DFT results

bilayer of α-In2Se3-type Al2Te3 (fourfold side down) on α-In2Se3-type Al2Te3 (fourfold side up) in AcBbA CbBaC stacking, stacking listed bottom to top, anions in uppercase | rev-vdW-DF2 (remark: not checked against measurements; sensitive to the choice of valence shells) | energy relative to AcBbA BaAcB stacking -6.26 meV per unit cell | vertical separation between the closest atomic planes of neighboring layers 3.445 Å